First-principles data

crystal & symmetry & system & theory & remark & result \\
\hline
cubic AlP & - & point defect $\mathrm{F_{i}}$, at the chemical-potential limit giving the lowest formation energy, Δμ(F) = -4.67 eV (elemental reference) & r2SCAN with HSE06 band edges & a lower state may be missing; not checked against measurements & defect formation energy of the +1 charge state for E$_F$ at the valence band edge 1.98 eV; defect formation energy of the -1 charge state for E$_F$ at the valence band edge 3.33 eV; formation energy for E$_F$ in the middle of the band gap 2.18 eV \\
α-SnO & - & point defect $\mathrm{Au_{i}}$, at the chemical-potential limit giving the lowest formation energy, Δμ(Au) = -0.32 eV (elemental reference) & r2SCAN+rVV10 with HSE06 band edges + a hydrogenic model with r2SCAN's band mass & an unsure finite-size correction; a lower state may be missing; not checked against measurements & defect formation energy of the 0 charge state for E$_F$ at the valence band edge 2.46 eV \\
wurtzite AlN & P63mc & Ge on Al's site, in the growth that favours it most, with chemical potentials relative to the elements of 0 eV for Ge and -2.23 eV for Al & r2SCAN with HSE06 band edges & not checked against measurements & defect formation energy of the +1 charge state for E$_F$ at the valence band edge -1.99 eV; defect formation energy of the -1 charge state for E$_F$ at the valence band edge 7.54 eV; defect formation energy of the -2 charge state for E$_F$ at the valence band edge 13.48 eV; formation energy for E$_F$ in the middle of the band gap 0.80 eV \\
α-GaN & - & point defect $\mathrm{Si_{Ga}}$, growth conditions chosen to minimise the dopant's formation energy, chemical potentials of -1.24 eV (Si) and 0 eV (Ga) referenced to the elements & r2SCAN with HSE06 band edges + a hydrogenic model with r2SCAN's band mass & not checked against measurements & defect formation energy of the 0 charge state for E$_F$ at the valence band edge 1.08 eV \\
B3 AlSb & - & point defect $\mathrm{Ge_{Al}}$, growth conditions chosen to minimise the dopant's formation energy, chemical potentials of 0 eV (Ge) and -0.48 eV (Al) referenced to the elements & r2SCAN+rVV10 with HSE06 band edges & not checked against measurements & defect formation energy of the +1 charge state for E$_F$ at the valence band edge -0.17 eV; defect formation energy of the -1 charge state for E$_F$ at the valence band edge 2.62 eV \\
3C-SiC & F$\bar{4}$3m, No. 216 & point defect $\mathrm{Zn_{i}}$, at the chemical-potential limit giving the lowest formation energy, Δμ(Zn) = 0 eV (elemental reference) & r2SCAN with HSE06 band edges + a hydrogenic model with r2SCAN's band mass & a lower state may be missing; not checked against measurements & defect formation energy of the +1 charge state for E$_F$ at the valence band edge 5.21 eV; defect formation energy of the 0 charge state for E$_F$ at the valence band edge 7.39 eV \\
rhombohedral ZnInGaO$_4$ & R3m, No. 160 & point defect $\mathrm{F_{O}}$, Wyckoff 3a site with 1 Ga + 3 Zn neighbours, mean distance 1.98 Å, under the most favourable growth conditions, Δμ_F = -3.83 eV and Δμ_O = -3.07 eV relative to the elemental phases & r2SCAN with HSE06 band edges + a hydrogenic model with r2SCAN's band mass & not checked against measurements & defect formation energy of the 0 charge state for E$_F$ at the valence band edge 0.21 eV \\
zinc-blende ZnSe & - & point defect $\mathrm{Au_{Zn}}$, growth conditions chosen to minimise the dopant's formation energy, chemical potentials of 0 eV (Au) and -1.44 eV (Zn) referenced to the elements & r2SCAN with HSE06 band edges & not checked against measurements & defect formation energy of the -1 charge state for E$_F$ at the valence band edge 2.19 eV; formation energy for E$_F$ in the middle of the band gap 0.97 eV \\